Q: What does r²SCAN give for an O atom (bonded to 2 In and 1 Ga; 2.90 Å from the defect) at an O vacancy holding one H (charge +1; as H on metal; the missing O was bonded to 2 In and 1 Zn; nearest metals Zn at 2.1 Å, In at 2.1 Å, In at 2.1 Å, Ga at 3.0 Å and Zn at 3.5 Å) in amorphous InGaZnO4 (cooled at 3 K/ps) (remark: not checked against measurements; a learned potential made the glass; without the cell's charged background, about 0.2 eV higher per unit of positive charge; with the core hole its sign may differ)?
A: The initial-state O 1s binding-energy shift (relative to its element's mean in the defect-free film) is 0.17 eV and the initial-state O 1s binding-energy shift (relative to the same atom without the defect) is 0.37 eV.

Task: estimate the r²SCAN result for an O atom (bonded to 3 In and 1 Zn; 3.38 Å from the defect) at an O vacancy holding two H (charge +2; as one H on metal and a hydroxyl; the missing O was bonded to 3 In; nearest metals In at 2.1 Å, In at 2.1 Å, In at 2.3 Å, In at 3.4 Å and In at 3.6 Å) in amorphous In-Zn oxide (In:Zn = 5:1) (remark: not checked against measurements; a learned potential made the glass; includes a lasting rearrangement of the glass; without the cell's charged background, about 0.2 eV higher per unit of positive charge; with the core hole its sign may differ).
Answer: initial-state O 1s binding-energy shift (relative to its element's mean in the defect-free film) -0.38 eV and initial-state O 1s binding-energy shift (relative to the same atom without the defect) 0.12 eV

Task: estimate the r²SCAN result for an O atom (neighbours Ga at 1.84 Å (which has 4 O), Ga at 1.87 Å (5 O), Zn at 2.02 Å (4 O)) in a-In–Ga–Zn–O with cation ratio In:Ga:Zn = 1:1:2 (defect-free, quenched sample 4) (remark: not checked against measurements; a learned potential made the glass).
Answer: initial-state O 1s binding-energy shift (relative to its element's mean in the defect-free film) -0.07 eV

Q: What does r²SCAN give for an O atom (bonded to 3 In and 1 Ga; 3.19 Å from the defect) at an O vacancy (charge 0; the missing O was bonded to 1 In and 3 Ga; nearest metals In at 1.5 Å, Ga at 1.6 Å, Ga at 2.7 Å, Ga at 2.7 Å and Ga at 3.1 Å) in amorphous oxide of In and Ga in the atomic ratio 1:1 (remark: not checked against measurements; a learned potential made the glass; includes a lasting rearrangement of the glass; with the core hole its sign may differ)?
A: The initial-state O 1s binding-energy shift (relative to its element's mean in the defect-free film) is 0.46 eV and the initial-state O 1s binding-energy shift (relative to the same atom without the defect) is 0.02 eV.

Q: What does r²SCAN give for an O atom (bonded to 2 In and 2 Zn; 3.91 Å from the defect) at an O vacancy holding one H (charge +1; as H on metal; the missing O was bonded to 2 In and 1 Ga; nearest metals In at 2.1 Å, In at 2.4 Å, Zn at 2.6 Å, Ga at 2.7 Å and Zn at 3.1 Å) in a-In–Ga–Zn–O with cation ratio In:Ga:Zn = 2:1:1 (remark: not checked against measurements; a learned potential made the glass; without the cell's charged background, about 0.2 eV higher per unit of positive charge; with the core hole its sign may differ)?
A: The initial-state O 1s binding-energy shift (relative to its element's mean in the defect-free film) is -0.30 eV and the initial-state O 1s binding-energy shift (relative to the same atom without the defect) is 0.14 eV.

Task: estimate the r²SCAN result for an O atom (of a hydroxyl; neighbours Ga at 2.04 Å (which has 5 O), Ga at 2.07 Å (5 O), Zn at 2.13 Å (5 O); H at 0.974 Å; 0.97 Å from the defect) at interstitial H (charge +1; as a hydroxyl; nearest metals Ga at 2.3 Å, Zn at 2.4 Å, Ga at 2.5 Å, Ga at 2.9 Å and In at 3.3 Å) in a-In–Ga–Zn–O with cation ratio In:Ga:Zn = 2:1:2 (remark: not checked against measurements; a learned potential made the glass; includes a lasting rearrangement of the glass; without the cell's charged background, about 0.2 eV higher per unit of positive charge; with the core hole its sign may differ).
Answer: initial-state O 1s binding-energy shift (relative to its element's mean in the defect-free film) 1.21 eV and initial-state O 1s binding-energy shift (relative to the same atom without the defect) 1.03 eV

Q: What does r²SCAN give for an O atom (bonded to 2 Ga and 1 Zn; 3.30 Å from the defect) at interstitial H (charge -1; as a hydroxyl; nearest metals Ga at 2.4 Å, Ga at 2.4 Å, In at 2.6 Å, In at 2.6 Å and Ga at 3.0 Å) in amorphous In-Ga-Zn oxide (In:Ga:Zn = 1:3:2) (remark: not checked against measurements; a learned potential made the glass; it may ionize in a larger cell; metals trap two of the electrons, and in HSE06 such forms are almost never as stable as charge +1; without the cell's charged background, about 0.2 eV higher per unit of positive charge; with the core hole its sign may differ)?
A: The initial-state O 1s binding-energy shift (relative to its element's mean in the defect-free film) is -0.08 eV and the initial-state O 1s binding-energy shift (relative to the same atom without the defect) is -0.08 eV.

Task: estimate the r²SCAN result for an O atom (bonded to 3 In and 1 Ga; 3.01 Å from the defect) at interstitial H (charge +1; as a hydroxyl; nearest metals In at 2.5 Å, In at 2.7 Å, In at 2.7 Å, Ga at 2.8 Å and Ga at 2.9 Å) in amorphous oxide of In and Ga in the atomic ratio 3:1 (remark: not checked against measurements; a learned potential made the glass; includes a lasting rearrangement of the glass; without the cell's charged background, about 0.2 eV higher per unit of positive charge; with the core hole its sign may differ).
Answer: initial-state O 1s binding-energy shift (relative to its element's mean in the defect-free film) -0.32 eV and initial-state O 1s binding-energy shift (relative to the same atom without the defect) 0.16 eV

Task: estimate the r²SCAN result for an O atom (bonded to 1 In and 3 Zn; 3.02 Å from the defect) at an O vacancy holding two H (charge 0; as two H on metals; the missing O was bonded to 1 In and 3 Zn; nearest metals Zn at 2.1 Å, Zn at 2.1 Å, Zn at 2.3 Å, In at 2.3 Å and Zn at 3.2 Å) in amorphous oxide of In and Zn in the atomic ratio 1:3 (remark: not checked against measurements; a learned potential made the glass; with the core hole its sign may differ).
Answer: initial-state O 1s binding-energy shift (relative to its element's mean in the defect-free film) 0.39 eV and initial-state O 1s binding-energy shift (relative to the same atom without the defect) 0.18 eV

Task: estimate the r²SCAN result for an O atom (bonded to 3 Ga and 1 Zn; 2.61 Å from the defect) at an O vacancy (charge +2; the missing O was bonded to 2 Ga and 2 Zn; nearest metals Ga at 2.2 Å, Ga at 2.4 Å, Zn at 2.5 Å, Zn at 2.7 Å and Ga at 3.0 Å) in amorphous Ga-Zn oxide (Ga:Zn = 5:1) (remark: not checked against measurements; a learned potential made the glass; includes a lasting rearrangement of the glass; without the cell's charged background, about 0.2 eV higher per unit of positive charge; with the core hole its sign may differ).
Answer: initial-state O 1s binding-energy shift (relative to its element's mean in the defect-free film) 0.58 eV and initial-state O 1s binding-energy shift (relative to the same atom without the defect) 0.48 eV

Q: What does r²SCAN give for an O atom (bonded to 1 In and 2 Ga; 3.96 Å from the defect) at an O vacancy holding one H (charge -1; as H on metal; the missing O was bonded to 4 In; nearest metals In at 2.0 Å, In at 2.1 Å, In at 2.2 Å, In at 2.8 Å and Ga at 3.3 Å) in amorphous oxide of In and Ga in the atomic ratio 1:2 (remark: not checked against measurements; a learned potential made the glass; metals trap two of the electrons, and in HSE06 such forms are almost never as stable as charge +1; without the cell's charged background, about 0.2 eV higher per unit of positive charge; with the core hole its sign may differ)?
A: The initial-state O 1s binding-energy shift (relative to its element's mean in the defect-free film) is 0.42 eV and the initial-state O 1s binding-energy shift (relative to the same atom without the defect) is -0.07 eV.

Task: estimate the r²SCAN result for an O atom (neighbours In at 2.09 Å (which has 5 O), In at 2.18 Å (5 O), In at 2.29 Å (5 O), In at 2.45 Å (7 O); 2.47 Å from the defect) at an O vacancy holding one H (charge +1; as H on metal; the missing O was bonded to 3 In; nearest metals In at 1.6 Å, In at 2.2 Å, In at 2.4 Å, In at 3.1 Å and In at 3.8 Å) in amorphous-phase In2O3 (remark: not checked against measurements; a learned potential made the glass; includes a lasting rearrangement of the glass; without the cell's charged background, about 0.2 eV higher per unit of positive charge; with the core hole its sign may differ).
Answer: initial-state O 1s binding-energy shift (relative to its element's mean in the defect-free film) 0.15 eV and initial-state O 1s binding-energy shift (relative to the same atom without the defect) 0.67 eV

Q: What does r²SCAN give for an O atom (bonded to 4 Ga; to 3 Ga without the defect; 3.11 Å from the defect) at an O vacancy holding one H (charge -1; as H on metal; the missing O was bonded to 3 Ga; nearest metals Ga at 2.1 Å, Ga at 2.2 Å, Ga at 2.3 Å, Ga at 3.1 Å and Ga at 3.7 Å) in amorphous In-Ga oxide (In:Ga = 1:5) (remark: not checked against measurements; a learned potential made the glass; metals trap two of the electrons, and in HSE06 such forms are almost never as stable as charge +1; includes a lasting rearrangement of the glass; without the cell's charged background, about 0.2 eV higher per unit of positive charge; with the core hole its sign may differ)?
A: The initial-state O 1s binding-energy shift (relative to its element's mean in the defect-free film) is -0.33 eV and the initial-state O 1s binding-energy shift (relative to the same atom without the defect) is -0.04 eV.

Q: What does r²SCAN give for an O atom (bonded to 2 Ga and 1 Zn; 2.45 Å from the defect) at interstitial H (charge -1; as a hydroxyl; nearest metals Ga at 2.4 Å, Ga at 2.4 Å, Ga at 2.5 Å, Ga at 2.5 Å and Ga at 2.6 Å) in amorphous Ga-Zn oxide (Ga:Zn = 2:1) (remark: not checked against measurements; a learned potential made the glass; metals trap two of the electrons, and in HSE06 such forms are almost never as stable as charge +1; without the cell's charged background, about 0.2 eV higher per unit of positive charge; with the core hole its sign may differ)?
A: The initial-state O 1s binding-energy shift (relative to its element's mean in the defect-free film) is 0.17 eV and the initial-state O 1s binding-energy shift (relative to the same atom without the defect) is 0.18 eV.

Q: What does r²SCAN give for an O atom (bonded to 3 In and 1 Ga; to 2 In and 1 Ga without the defect; 2.58 Å from the defect) at interstitial H (charge -1; as H on metal; nearest metals In at 1.8 Å, In at 2.6 Å, In at 3.2 Å, In at 3.4 Å and Ga at 3.4 Å) in a-In–Ga–Zn–O with cation ratio In:Ga:Zn = 1:2:1 (remark: not checked against measurements; a learned potential made the glass; usually not the lowest form at this charge; without the cell's charged background, about 0.2 eV higher per unit of positive charge; with the core hole its sign may differ)?
A: The initial-state O 1s binding-energy shift (relative to its element's mean in the defect-free film) is 0.21 eV and the initial-state O 1s binding-energy shift (relative to the same atom without the defect) is -0.19 eV.

Q: What does r²SCAN give for an O atom (bonded to 2 In and 1 Ga; 3.29 Å from the defect) at interstitial H (charge -1; as H on metal; nearest metals In at 2.0 Å, In at 2.0 Å, In at 2.3 Å, Zn at 3.0 Å and Zn at 3.0 Å) in amorphous In-Ga-Zn oxide (In:Ga:Zn = 4:2:3) (remark: not checked against measurements; a learned potential made the glass; usually not the lowest form at this charge; includes a lasting rearrangement of the glass; without the cell's charged background, about 0.2 eV higher per unit of positive charge; with the core hole its sign may differ)?
A: The initial-state O 1s binding-energy shift (relative to its element's mean in the defect-free film) is 0.07 eV and the initial-state O 1s binding-energy shift (relative to the same atom without the defect) is -0.34 eV.